Within r²SCAN+rVV10, CsLiUS3 (Cmcm) is found to have a formation energy of -1.75 eV per atom.
neptunite (KNa2LiFe2Ti2Si8O24) was studied in r²SCAN+U shifted to the HSE06 gap, where its refractive index extrapolated to infinite wavelength equals 1.74, its optical permittivity ε_opt equals 3.01, its index of refraction at 589 nm equals 1.77, its zero-frequency electronic birefringence Δn(0) equals 0.057, its refractive-index anisotropy at 589 nm equals 0.076 and its energy at which direct absorption first reaches 1 per micrometre equals 2.69 eV.
Bi2CdHfO6 (R3) was studied in r²SCAN shifted to the HSE06 gap with spin–orbit coupling, where its energy at which direct absorption first reaches 1 per micrometre equals 3.77 eV, its calculated absorption onset energy minus bandgap equals 0.11 eV, its energy at which direct absorption first reaches 10 per micrometre equals 3.84 eV, its direct absorption coefficient at 589 nm equals 0.00 per μm and its photovoltaic efficiency limit of a 0.5 μm film from direct optical transitions equals 0.3 %.
Ta4Nb5Au (P4/mmm) was studied in DFT (r2SCAN), where its lightness (L*) equals 79, its a* equals 4, its b* value equals 7 and its chroma in the CIE L*a*b* colour space equals 8.
Within DFT (r2SCAN), Sc4ZnGaAl2 (R-3m) is found to have a bulk elastic modulus of 82 GPa.
Within DFT (r2SCAN), Ta2Nb3 (C2/m) is found to have a Nb–Nb nearest-neighbor distance of 2.82 Å and a first-neighbor distance r(Ta–Nb) of 2.84 Å.
SrHgTi2O6 (C2/c) was studied in DFT (r2SCAN), where its average Sr Bader charge equals 1.67 e, its average Hg Bader charge equals 1.03 e, its average Ti Bader charge equals 2.26 e and its average O Bader charge equals -1.20 e.
Ca8PtSn2 (C2/m) was studied in DFT (r2SCAN), where its free-carrier plasma energy without interband screening equals 1.87 eV, its lowest unscreened intraband plasma energy over electric-field directions equals 1.35 eV, its first (lowest) plasmon energy equals 10.89 eV, its opaque-surface solar absorptance α_sol equals 50 %, its fraction of daylight transmitted by a 10-nm-thick film equals 33 % and its bandwidth of hyperbolic dispersion equals 0.00 eV.
Within DFT (r2SCAN), TiFeRhGa (F-43m) is found to have a V/N of 13.1 Å3/atom.
Within DFT (r2SCAN), Bi6OsO12 (R-3) is found to have a magnitude of the spin contribution to the osmium magnetic moment in the presence of SOC of 0.77 μB.
Within r²SCAN+rVV10, Tb3NTe3 (P2_1/c) is found to have an n-type DOS effective mass of 1.6 m_0, an effective density of states in the conduction band at 300 K of 4.9e+19 cm⁻³, a CB1–CB2 separation of 0.09 eV, an effective mass of holes of 0.45 m_0, a hole DOS effective mass of 0.52 m_0 and a valence band effective density of states Nv at 300 K of 9.5e+18 cm⁻³.
Within DFT (r2SCAN), YZn3Ga (I4mm) is found to have a product of resistivity and electron mean free path along the least favourable axis of 13.5 ×10⁻¹⁶ Ω m².
Ba6PdPt (P-31c) was studied in DFT (r2SCAN), where its formation energy equals -0.45 eV per atom.
NpP (Fm-3m) was studied in DFT (r2SCAN), where its average Np Bader charge equals 1.63 e and its average P Bader charge equals -1.63 e.
Within DFT (r2SCAN), Ag5Au3 (Cmmm) is found to have a lightness (L*) of 95, an a* of -6, a b* value of 30 and a chroma in the CIE L*a*b* colour space of 30.
Within r²SCAN+U+rVV10 shifted to the HSE06 gap, ScInCrCl6 (C2) is found to have an index of refraction at 589 nm along a principal axis tilted 25° from a of 1.88, an index of refraction for b-polarized light (589 nm) of 1.91 and an index of refraction at 589 nm for light polarized 28° from the c-axis of 1.93.
Cs2AgBr3Cl (Amm2) was studied in r²SCAN+rVV10, where its magnetization M equals 0.00 μB/atom.
BaSr5Te6 (C2/m) was studied in r²SCAN+rVV10, where its G equals 22.2 GPa, its Young's modulus equals 55.3 GPa, its Poisson's ratio ν equals 0.24, its mass per unit volume equals 4.88 g/cc, its bulk modulus equals 35.8 GPa and its A^U equals 1.1.
Ag3Zn7Al2 (P2/m) was studied in DFT (r2SCAN), where its average Ag Bader charge equals -0.38 e, its average Zn Bader charge equals -0.02 e and its average Al Bader charge equals 0.65 e.
Within r²SCAN+rVV10, Er7FeI12 (R-3) is found to have a Fe local moment (4f moments not included) of -0.47 μB.
Ca2MgCu4Ge3 (P-4m2) was studied in DFT (r2SCAN), where its number of electrons in occupied 3d states per Cu atom equals 9.7, its Cu 3d-band center vs. EF (occupied states) equals -3.36 eV, its number of electrons in occupied 4s states per Ge atom equals 1.6, its Ge 4s-band center vs. EF (occupied states) equals -8.69 eV, its number of electrons in occupied 4p states per Ge atom equals 3.8 and its Ge 4p-band center vs. EF (occupied states) equals -2.82 eV.
Li2UPuN4 (I-4m2) was studied in DFT (r2SCAN), where its number of electrons in occupied 6d states per U atom equals 2.0, its mean energy of the filled uranium 6d states measured from the valence band edge equals -3.58 eV, its number of electrons in occupied 5f states per U atom equals 2.6, its mean energy of the filled uranium 5f states measured from the valence band edge equals -1.96 eV, its number of electrons in occupied 6d states per Pu atom equals 1.9 and its mean energy of the filled plutonium 6d states measured from the valence band edge equals -3.23 eV.
Y2Mn3Si5 (Cm) was studied in DFT (r2SCAN), where its Fermi-level density of states equals 0.43 per eV per atom.
Within DFT (r2SCAN), Zr3SiC (Cmcm) is found to have a real part of the dielectric constant at a wavelength of 633 nm of 5.3 and a dielectric loss factor ε″ at 633 nm wavelength of 15.